| Compound | Symmetry | measured | Theory | Result |
|---|---|---|---|---|
| HgIn2S4 | R3m | HgIn2S4 (spinel, Fd-3m): density = 5.79 g/cm³ (directly measured density) | r2SCAN+rVV10 | ρ_calc 5.70 g cm⁻³; formation energy ΔEcp relative to the most competing phases 58 meV per atom; cohesive energy (E_coh) 3.21 eV per atom |
| GaLaO6SnSr | P2_1 | - | r²SCAN | ρ_calc 6.76 g cm⁻³; formation energy ΔEcp relative to the most competing phases 20 meV per atom; cohesive energy (E_coh) 5.59 eV per atom |
| RbNaDy2O4 | P63/mmc | - | r²SCAN | ρ_calc 6.73 g cm⁻³; formation energy ΔEcp relative to the most competing phases 6 meV per atom |
| Be5CuHf3 | P-62m | - | r²SCAN | ρ_calc 8.85 g cm⁻³; formation energy ΔEcp relative to the most competing phases 43 meV per atom; cohesive energy (E_coh) 4.84 eV per atom; density of states at the Fermi energy 0.51 per eV per atom |
| Ba3NiO4 | R-3 | - | r2SCAN+U | ρ_calc 5.99 g cm⁻³; formation energy ΔEcp relative to the most competing phases 30 meV per atom |
| Fe15Cu5Al9 | Cmmm | - | r²SCAN | ρ_calc 6.50 g cm⁻³; formation energy ΔEcp relative to the most competing phases 76 meV per atom; cohesive energy (E_coh) 4.34 eV per atom; density of states at the Fermi energy 0.46 per eV per atom |
| AlGaGe2Pt4 | Pm | - | r²SCAN | ρ_calc 13.23 g cm⁻³; formation energy ΔEcp relative to the most competing phases 9 meV per atom; cohesive energy (E_coh) 5.31 eV per atom; density of states at the Fermi energy 0.21 per eV per atom |
| AsKO5Sn | Pna2_1 | - | r²SCAN | ρ_calc 4.18 g cm⁻³; formation energy ΔEcp relative to the most competing phases -14 meV per atom; cohesive energy (E_coh) 4.43 eV per atom |